Computed values

At the DFT-r2SCAN level, Hg substituting for Zn in Zn2PdPt5 [Pbam] (1 of 8 replaced) shows a near-Fermi-level density of states (DOS, window half-width ≈ 0.4 eV) of 0.777 states/eV per atom.